HSE06 run on FrCdP (P4/nmm, tetragonal), (100) slab, film 11.2 angstroms in thickness finished: surface formation energy = 0.37 J/m2
PBEsol run on BaVN3 (Cmcm, orthorhombic), (100) slab, film 8.5 angstroms in thickness (remark: doubtful: the cells may differ in a second way, such as a distortion that only some of them made, so their differences needn't come from the stated change) finished: surface formation energy = 1.26 J/m2